DFT results

Task: estimate the RPBE on r²SCAN+rVV10 geometries result for one Sc atom on free-standing monolayer 1H-MoSe2 with O in place of one Se of the upper face (remark: not checked against measurements).
Answer: penetration barrier through the sheet from the most stable site 2.58 eV

Q: What does r²SCAN+rVV10 give for one scandium atom on an unsupported 1H-MoTe2 monolayer with a pair of tellurium vacancies stacked directly above one another in the two faces (remark: not checked against measurements; leaving the opening costs more; at its deepest site the atom has taken the place of one Mo, which it pushed off)?
A: The penetration barrier through the sheet from the most stable site is 1.10 eV.

Q: What does HSE06+rVV10 on r²SCAN+rVV10 geometries give for one indium atom on an unsupported, defect-free monolayer of 1H-WSe2 (remark: not checked against measurements)?
A: The penetration barrier through the sheet from the most stable site is 5.25 eV.

Task: estimate the rev-vdW-DF2 on r²SCAN+rVV10 geometries result for one zirconium atom on an unsupported 1H-MoTe2 monolayer with a pair of tellurium vacancies stacked directly above one another in the two faces (remark: not checked against measurements; leaving the opening costs more; at its deepest site the atom has taken the place of one Mo, which it pushed off).
Answer: penetration barrier through the sheet from the most stable site 0.93 eV